Computed values

## monoclinic Na₂YScTe₄ [P2/m]
PBEsol results
elastic Debye temperature θD: 217.7 K

## IrCu3 [C2/m], +2% biaxial strain in the (001) plane
r2SCAN results
mean density of states in a window of roughly ±0.2 eV centred on EF: 0.635 states/eV per atom
average band velocity magnitude at EF: 3.944 10⁵ m/s
energy relative to the unstrained structure: 5.129 meV/atom
average in-plane stress (σxx + σyy)/2 (tensile > 0): 3.128 GPa